At the HSE06+D3 level, C₂N₂S (Pbca) shows a calculated direct band gap of 5.45 eV, a density ρ of 1.32 g/cc and a decomposition energy ΔE_d (compound minus competing phases) of 718 meV atom⁻¹.

According to HSE06, Ca₃NbO₆ (P2₁) has a calculated direct band gap of 2.26 eV.

According to HSE06, Ba3Y2Ir2O12 (Pn-3m) has a calculated direct band gap of 1.46 eV.

According to HSE06, KSiNH4F14 (P1) has a calculated direct band gap of 6.90 eV.

At the r2SCAN+rVV10 level, YNbF₆ (P2₁/m) shows a calculated direct band gap of 1.12 eV.

At the r2SCANh level, SrCa₂LaMnFeNb₂O₁₂ (Cc) shows a calculated direct band gap of 1.59 eV, a density ρ of 5.28 g/cc and a decomposition energy ΔE_d (compound minus competing phases) of 40 meV atom⁻¹.

According to r2SCAN+U, Fe₂WO₆ (R3m) has a calculated direct band gap of 2.49 eV.

At the HSE06 level, MgBe₈C₃N₂ (I4̄m2) shows a calculated direct band gap of 2.60 eV.